First-principles data

The (103) surface plane of BaMg₂Bi₂ (I4/mmm) (terminated by Mg over Bi, from the bulk band edges) was studied in r2SCAN+rVV10, where its IP equals 3.5 eV.

The (100) surface plane of Sr₂HfGeO₆ (P4/mmm) (terminated by Sr₂O₂ over HfGeO₄, from the bulk band edges) was studied in DFT (r2SCAN), where its IP equals 4.3 eV.

The (100) surface plane of Ba₂AlS₄ (P1̄) (terminated by S over AlS, from the bulk band edges) was studied in hybrid DFT (HSE06), where its IP equals 5.2 eV.

Within DFT (r2SCAN), the (001) surface plane of Sr₃CuPtO₆ (C2/c) (terminated by a half layer of O over a half layer of Pt, O, a half layer of O and Sr, from the bulk band edges) is found to have an IP of 5.0 eV.

The (213̄0) surface plane of SrNiO₃ (P6₃mc) (terminated by O over O, Sr and O, from the bulk band edges) was studied in r2SCAN+U, where its IP equals 6.0 eV.

Within DFT (r2SCAN), the (110) surface plane of ordered GaAs₀.₈₇₅P₀.₁₂₅ (F4̄3m) (terminated by Ga₄As₃P over Ga₄As₄, from the bulk band edges) is found to have an IP of 5.2 eV.

The (110) surface plane of Ag₃Sn₂Ge₃P₆ (I4̄3m) (terminated by a half layer of Ag over Ge₂P₃, from the bulk band edges) was studied in hybrid DFT (HSE06), where its IP equals 5.1 eV.

Within hybrid DFT (HSE06), the (110) surface plane of ordered Ba₀.₅Sr₀.₅HfO₃ (I4̄2m) (terminated by BaSrO₂ over O, from the bulk band edges) is found to have an IP of 4.8 eV.

Within r2SCAN+rVV10, the (001) surface plane of Ba₂ZnS₃ (Pnma) (terminated by Ba over S, from the bulk band edges) is found to have an IP of 3.3 eV.

Within hybrid DFT (HSE06), the (010) surface plane of Ca₂HfS₄ (Cmmm) (terminated by HfS₂ over S, from the bulk band edges) is found to have an IP of 7.0 eV.

The (10-11) surface of Cs3Nb2Br9 (P63/mmc) (ending in Br over Cs, from the bulk band edges) was studied in r2SCAN+rVV10, where its IP equals 4.4 eV.

Within hybrid DFT (HSE06), the (100) surface of CaMn4Si5O15 (P-1) (ending in MnO over O, from the bulk band edges) is found to have an IP of 6.5 eV.